Computed values

Q: What does DFT (PBE) give for AgCu3O2 (space group R-3m) (remark: doubtful)?
A: The lattice constant a is 5.710 Å and the lattice constant c is 9.354 Å.